PtAgCu<sub>2</sub> (P4/mmm)
functional: EAM (force field)
remark: doubtful: it relaxed to a cell whose proportions differ from the given one's by over 8%
C11: 189.4 GPa
C12: 22.07 GPa
C13: 110.1 GPa
C33: 195.9 GPa
C44: 63.88 GPa

HfSn<sub>3</sub>Se<sub>8</sub> (I-42m)
functional: MACE-MPA-0 (machine-learned potential)
C11: 55.55 GPa
C12: 65.01 GPa
C13: 38.16 GPa
C33: 53.97 GPa
C44: -8.46 GPa

ReCu (P4/mmm), on the lattice of TaCu
functional: PET-OMAD-S (machine-learned potential)
C11: 171.0 GPa
C12: 174.8 GPa
C13: 178.5 GPa
C33: 169.1 GPa
C44: 119.2 GPa

ordered GaSb<sub>0.5</sub>P<sub>0.5</sub>As (I-4m2)
functional: PET-OMat-S (machine-learned potential)
C11: 75.59 GPa
C12: 21.82 GPa
C13: 42.97 GPa
C33: 95.77 GPa
C44: -141.6 GPa

cubic Cs<sub>2</sub>AgGaBr<sub>6</sub>
functional: PET-OMat-S (machine-learned potential)
remark: doubtful: the cell is unstable against strain in DFT
C11: 19.31 GPa
C12: 24.33 GPa
C44: 10.45 GPa

Sr<sub>2</sub>CaMoO<sub>6</sub> (Fm-3m)
functional: PET-MAD-S 1.6 (machine-learned potential)
C11: 262.7 GPa
C12: 56.89 GPa
C44: -0.65 GPa

PbAl<sub>7</sub> (R-3m)
functional: PET-MAD-S 1.6 (machine-learned potential)
C11: 105.8 GPa
C12: 59.29 GPa
C13: 50.73 GPa
C33: 114.1 GPa
C44: -8.49 GPa

gold(I) oxide in the cuprite structure
functional: PET-OMAD-S+D3(BJ) (machine-learned potential)
C11: 116.2 GPa
C12: 121.4 GPa
C44: 3.82 GPa

ZrSiCSn (P3m1)
functional: PET-MAD-S 1.6 (machine-learned potential)
C11: 123.6 GPa
C12: 75.98 GPa
C13: 56.15 GPa
C33: 297.5 GPa
C44: -133.7 GPa

lanthanum lutetium oxide (P3m1)
functional: PBE
remark: doubtful: the cell is unstable against strain in DFT
C11: 205.4 GPa
C12: 141.2 GPa
C13: 77.24 GPa
C33: 141.6 GPa
C44: 62.25 GPa

PbZnSe2 (R-3m)
functional: SevenNet-l3i5 (machine-learned potential)
C11: 65.17 GPa
C12: 59.19 GPa
C13: 45.79 GPa
C33: 105.6 GPa
C44: 16.07 GPa

Au<sub>2</sub>NiSn (Fm-3m)
functional: MACE-MPA-0 (machine-learned potential)
C11: 100.4 GPa
C12: 124.5 GPa
C44: 27.93 GPa

TaGe (F-43m)
functional: PBE
remark: doubtful: the cell is unstable against strain in DFT
C11: 96.40 GPa
C12: 83.17 GPa
C44: -11.70 GPa

InIr (Pm-3m)
functional: PBE
remark: doubtful: the cell is unstable against strain in DFT
C11: 146.5 GPa
C12: 189.1 GPa
C44: 80.79 GPa

PbZnSSe (P3m1)
functional: PBE
remark: doubtful: the cell is unstable against strain in DFT
C11: 56.28 GPa
C12: 25.80 GPa
C13: 26.38 GPa
C33: 56.31 GPa
C44: -13.23 GPa

Li<sub>4</sub>BN<sub>2</sub>Cl (P4/mmm)
functional: PET-MAD-S 1.6 (machine-learned potential)
C11: 63.05 GPa
C12: 44.57 GPa
C13: -0.03 GPa
C33: 0.34 GPa
C44: 0.06 GPa

InAu<sub>3</sub> (Fm-3m)
functional: PET-MAD-S 1.6 (machine-learned potential)
C11: 91.35 GPa
C12: 111.2 GPa
C44: 29.23 GPa

AlHf<sub>2</sub>NbO<sub>8</sub> (I-4)
functional: PET-OMat-S (machine-learned potential)
remark: doubtful: the cell is unstable against strain in DFT
C11: 389.4 GPa
C12: 179.8 GPa
C13: 110.5 GPa
C33: 309.9 GPa
C44: -74.51 GPa

Al (Im-3m)
functional: SevenNet-l3i5 (machine-learned potential)
remark: doubtful: the cell is unstable against strain in DFT
C11: 38.79 GPa
C12: 71.63 GPa
C44: 20.58 GPa

stannous oxide (R-3m), on the lattice of NiO
functional: PET-OMat-S (machine-learned potential)
C11: 86.41 GPa
C12: 389.5 GPa
C13: 664.1 GPa
C33: -185.2 GPa
C44: 120.8 GPa

ordered Li<sub>0.5</sub>Na<sub>1.5</sub>O (R-3m)
functional: PBEsol
C11: 50.11 GPa
C12: 24.11 GPa
C13: 27.54 GPa
C33: 52.59 GPa
C44: 1.91 GPa

Zr2N (P42/mnm)
functional: MACE-MPA-0 (machine-learned potential)
C11: 159.7 GPa
C12: 255.9 GPa
C13: 104.5 GPa
C33: 301.3 GPa
C44: 93.12 GPa

PbMgSSe (P3m1)
functional: PET-OMat-S (machine-learned potential)
C11: 44.57 GPa
C12: 28.96 GPa
C13: 33.88 GPa
C33: 55.37 GPa
C44: -3.65 GPa

AgGaSi (F-43m)
functional: PET-OMat-S (machine-learned potential)
C11: 71.21 GPa
C12: 56.50 GPa
C44: -10.47 GPa

Ba<sub>2</sub>HfVS<sub>6</sub> (P-3m1)
functional: PET-OMat-S (machine-learned potential)
C11: 72.40 GPa
C12: 30.67 GPa
C13: 13.99 GPa
C33: 77.89 GPa
C44: -0.61 GPa

CeOS (F-43m)
functional: PBE
remark: doubtful: the cell is unstable against strain in DFT
C11: 171.7 GPa
C12: 62.99 GPa
C44: -236.6 GPa

CsLi<sub>2</sub>Sb (Fm-3m)
functional: MACE-MPA-0 (machine-learned potential)
C11: 57.82 GPa
C12: 10.47 GPa
C44: -5.45 GPa

PdSc<sub>2</sub>SnO<sub>6</sub> (P-6m2)
functional: MACE-MPA-0 (machine-learned potential)
C11: 170.3 GPa
C12: 204.3 GPa
C13: 117.4 GPa
C33: 192.2 GPa
C44: 55.11 GPa

Sn3C3Si2 (P3m1)
functional: PET-OMAD-S (machine-learned potential)
remark: doubtful: it relaxed to a cell whose proportions differ from the given one's by over 8%
C11: 167.6 GPa
C12: 76.95 GPa
C13: 81.13 GPa
C33: 93.37 GPa
C44: -9.19 GPa

Cd<sub>3</sub>B<sub>2</sub>Si<sub>3</sub>C<sub>2</sub> (P-6m2)
functional: PET-OMAD-S (machine-learned potential)
C11: 202.7 GPa
C12: 113.6 GPa
C13: 62.89 GPa
C33: 139.2 GPa
C44: -9.82 GPa

NbTiSi2 (P-6m2)
functional: PET-MAD-S 1.6 (machine-learned potential)
C11: 130.7 GPa
C12: 140.2 GPa
C13: 132.2 GPa
C33: 317.8 GPa
C44: 145.0 GPa